ordered Hf0.5Zr0.5Cr2N3 (P3m1, no. 156) was studied in PET-OMat-S (machine-learned potential), where its energy of formation equals -0.9 eV per atom.